{"compound": "SrMgPt₂Ga₂", "space_group": "P3̄m1", "method": "DFT-r2SCAN", "zz component of the Sr electric-field-gradient tensor in its principal axis system [×10²¹ V/m²]": -4.60, "EFG asymmetry (Sr)": 0.00, "size of the Sr NMR quadrupolar coupling CQ [MHz]": 33.9, "highest Sr NQR frequency [MHz]": 5.66, "zz component of the Mg electric-field-gradient tensor in its principal axis system [×10²¹ V/m²]": 0.94, "EFG asymmetry (Mg)": 0.00}
{"compound": "SrRh₂B₂", "space_group": "I4/mmm", "method": "DFT-r2SCAN", "zz component of the B electric-field-gradient tensor in its principal axis system [×10²¹ V/m²]": 1.07, "EFG asymmetry (B)": 0.00, "size of the B NMR quadrupolar coupling CQ [MHz]": 1.05, "highest B NQR frequency [MHz]": 0.527}
{"compound": "Cs₂GeOSeS", "space_group": "C2/m", "method": "r2SCAN+rVV10", "zz component of the Ge electric-field-gradient tensor in its principal axis system [×10²¹ V/m²]": 9.34, "EFG asymmetry (Ge)": 0.38, "size of the Ge NMR quadrupolar coupling CQ [MHz]": 44.3, "highest Ge NQR frequency [MHz]": 7.29, "zz component of the O electric-field-gradient tensor in its principal axis system [×10²¹ V/m²]": -9.36, "EFG asymmetry (O)": 0.90}
{"compound": "TaW₃", "space_group": "P4/mmm", "method": "DFT-r2SCAN", "zz component of the Ta electric-field-gradient tensor in its principal axis system [×10²¹ V/m²]": -3.33, "EFG asymmetry (Ta)": 0.00, "size of the Ta NMR quadrupolar coupling CQ [MHz]": 255, "highest Ta NQR frequency [MHz]": 54.6}
{"compound": "MgIrNbO₆", "space_group": "P4₂nm", "method": "DFT-r2SCAN", "zz component of the Mg electric-field-gradient tensor in its principal axis system [×10²¹ V/m²]": -1.01, "EFG asymmetry (Mg)": 0.75, "size of the Mg NMR quadrupolar coupling CQ [MHz]": 4.87, "highest Mg NQR frequency [MHz]": 1.34, "zz component of the Nb electric-field-gradient tensor in its principal axis system [×10²¹ V/m²]": 7.02, "EFG asymmetry (Nb)": 0.53}
{"compound": "Ta2Rh6B", "space_group": "Fm-3m", "method": "DFT-r2SCAN", "zz component of the Ta electric-field-gradient tensor in its principal axis system [×10²¹ V/m²]": 0.00, "zz component of the Rh electric-field-gradient tensor in its principal axis system [×10²¹ V/m²]": -2.31, "EFG asymmetry (Rh)": 0.00, "zz component of the B electric-field-gradient tensor in its principal axis system [×10²¹ V/m²]": 0.00}
{"compound": "CsTlGeO₂Se", "space_group": "P1̄", "method": "r2SCAN+rVV10", "zz component of the Cs electric-field-gradient tensor in its principal axis system [×10²¹ V/m²]": 2.36, "EFG asymmetry (Cs)": 0.35, "size of the Cs NMR quadrupolar coupling CQ [MHz]": 0.196, "highest Cs NQR frequency [MHz]": 0.041, "zz component of the Tl electric-field-gradient tensor in its principal axis system [×10²¹ V/m²]": -15.3, "EFG asymmetry (Tl)": 0.84}
{"compound": "Ba₃VO₅", "space_group": "P4/ncc", "method": "r2SCAN+U", "zz component of the V electric-field-gradient tensor in its principal axis system [×10²¹ V/m²]": 6.20, "EFG asymmetry (V)": 0.00, "size of the V NMR quadrupolar coupling CQ [MHz]": 7.79, "highest V NQR frequency [MHz]": 1.67}